Calculated properties

Crystal; System; Method; Ga-N WBO (bond to leaving group); IAO charge on the central Ga atom [e]; net atomic charge of the leaving N from IAO population analysis [e]
2nd TS of Ga-N scission in GaN wet etching (etchant HCl, water solvent, cluster model GaF2(H2O)-NHGa(OH)2(H2O)); "3 further explicit waters, etchant at 1 mol/L, its parts already together, a path on which the metal first binds the new group; at this point: Ga-N breaks and H transfer"; ωB97M-V/SMD//B3LYP-D4; 0.14; 1.23; -0.99